First-principles data

Bi2CdK4 (R-3m, rhombohedral) was studied in LDA, where its E_f equals -0.38 eV/atom.